First-principles data

Q: What does HSE03 give for the (100) surface of NiSn4 in P4/nbm (12.5 Å film)?
A: The calculated energy gap is 0.00 eV.

Q: What does PBEsol give for Cu4ScLa in P6/mmm, No. 191?
A: The wavenumber of the lowest-lying optical phonon at the Brillouin zone centre (negative if imaginary) is 70.53 cm^-1.

Task: estimate the SevenNet-0 (machine-learned potential) result for SnCu3Pt4 in I4/mmm, No. 139.
Answer: volume 14.9 A^3/atom

Q: What does MS0 give for Al3MnY3Ge2(10-10) surface in P-62m, No. 189 (film 17.9 angstroms in thickness) (remark: not the ground state)?
A: The density of states within about 0.2 eV of the Fermi energy is 0.396 states/eV per atom, the spin polarisation near the Fermi level is -36.96 % and the largest atomic spin magnetic moment is 3.042 μB.